DFT results

Formula & Space group & Case & Method & Remark & Substitution energy [eV] \\
\hline
As1 Sb1 Te3 & Pnma, no. 62 & iodine replacing tellurium (next to 1 As and 2 Sb), 1/24 substitution & HSE06+D3(BJ) & doubtful: it includes the strain energy of another functional's geometry & 0.06 \\
Hf4CuSi & P4/mcc & Y substituting for Hf, 1 in 16 & DFT-HSE06 & - & 0.55 \\
Al3 Pt2 & P-3m1, no. 164 & silicon replacing platinum, 1/18 substitution & r2SCAN-L & doubtful: it includes the strain energy of another functional's geometry & 3.54 \\
Ca2 Ir1 La1 Sr1 & P2/m, no. 10 & iron replacing iridium, 1/6 substitution & DFT-r2SCAN & - & 2.55 \\
Ti3Pt & Pm-3n & Ga substituting for Ti, 1 in 24 & DFT-r2SCAN & - & -0.12 \\
Ge11 Sn1 & C2, no. 5 & boron replacing germanium (site 4 of 6), 1/22 substitution & SevenNet-l3i5 (machine-learned potential) & - & 1.18 \\
Bi2 Ca1 Pd4 & P42/mnm, no. 136 & hafnium replacing calcium, 1/4 substitution & r2SCAN-L & doubtful: it includes the strain energy of another functional's geometry & 1.18 \\
Bi1 Sc1 Zr1 & I4/mmm, no. 139 & tantalum replacing zirconium, 1/10 substitution & DFT-PBEsol & - & 0.91 \\
Al2 Pd1 & Fm-3m, no. 225 & tungsten replacing palladium, 1/16 substitution & DFT (LDA) & doubtful: it includes the strain energy of another functional's geometry & 4.06 \\
HfTi2VN4 & P4mm & Mo substituting for Ti (site 1 of 2), 1 in 8 & DFT-PBEsol & doubtful & 3.06 \\
Cu1 Mg1 O4 V1 & Cmcm, no. 63 & sulfur replacing oxygen (4-fold site), 1/16 substitution & DFT-HSE06 & - & 2.95 \\
ordered ZrS0.5Se1.25Te0.25 & P3m1, no. 156 & arsenic replacing sulfur (site 1 of 2), 1/6 substitution & MACE-MPA-0 (machine-learned potential) & doubtful: it includes the strain energy of another functional's geometry & 2.19 \\
silver monochloride & R3m, no. 160 & sulfur replacing chlorine (site 2 of 4), 1/16 substitution & DFT-r2SCAN & - & 1.58 \\
Au14 Cu1 Mg1 & P4/mmm, no. 123 & silver replacing gold (site 4 of 5), 1/28 substitution & DFT (LDA) & doubtful: it includes the strain energy of another functional's geometry & 0.08 \\
As2 Ge1 La4 & I-42d, no. 122 & indium replacing germanium, 1/4 substitution & DFT (LDA) & doubtful: it includes the strain energy of another functional's geometry & 1.16 \\
Cu6 In1 O8 & Fm-3m, no. 225 & lead replacing indium, 1/4 substitution & AM05 & doubtful: it includes the strain energy of another functional's geometry & 1.12 \\
Ge1 In1 O3 & P-31m, no. 162 & antimony replacing germanium, 1/6 substitution & PBEsol+D3 & doubtful: it includes the strain energy of another functional's geometry & 2.18 \\
Cd1 Mg3 Te6 Zn2 & P1, no. 1 & antimony replacing tellurium (site 5 of 6), 1/24 substitution & DFT-HSE06 & - & 2.30 \\
F3 Pd1 Tl1 & Pm-3m, no. 221 & indium replacing thallium, 1/8 substitution & rev-vdW-DF2 & doubtful: it includes the strain energy of another functional's geometry & 0.36 \\
L12 Pt3Sn & Pm-3m & Zn substituting for Pt, 1 in 24 & DFT-PBEsol & doubtful & 0.06 \\
Sc3Rh2In3 & P-62m & Al substituting for In, 1 in 9 & r2SCAN+SOC & doubtful: it includes the strain energy of another functional's geometry & 0.13 \\
Al3 Ba1 Mn1 & Pm-3m, no. 221 & potassium replacing barium, 1/8 substitution & DFT-r2SCAN & - & 1.35 \\
Mg4Zn4S5Te3 & P3m1 & As substituting for Te (site 3 of 3), 1 in 9 & DFT-HSE06 & doubtful: it includes the strain energy of another functional's geometry & 1.45 \\
kesterite copper zinc tin sulphide & - & sodium replacing copper (site 2 of 2), 1/8 substitution & DFT-HSE06 & - & -0.91 \\
Ba1 Cu2 O2 & I41/amd, no. 141 & strontium replacing barium, 1/6 substitution & DFT-r2SCAN & - & -0.09 \\
powellite (calcium molybdenum oxide) & - & vanadium replacing calcium, 1/8 substitution & optB88-vdW & doubtful: it includes the strain energy of another functional's geometry & 4.73 \\
CuNiIrS4 & Imma & Rh substituting for Ir, 1 in 4 & vdW-DF-C09 & doubtful: it includes the strain energy of another functional's geometry & -0.39 \\
Ag1 O8 P3 & C2/m, no. 12 & copper replacing silver, 1/4 substitution & DFT-HSE06 & - & -0.03 \\
ordered In0.75Ga0.25P0.25As0.75 & P1, no. 1 & germanium replacing arsenic (next to 4 In), 1/12 substitution & r2SCAN+rVV10 & - & 1.55 \\
Ba3 Fe2 O9 Sn1 & P4/mmm, no. 123 & aluminum replacing iron, 1/4 substitution & DFT-r2SCAN & - & -2.91 \\
MnP-type platinum monosilicide & - & bismuth replacing platinum, 1/16 substitution & rVV10 & doubtful: it includes the strain energy of another functional's geometry & 4.46 \\
MgZrRhIn & F-43m & Sc substituting for Zr, 1 in 16 & DFT-PBEsol & - & 0.13 \\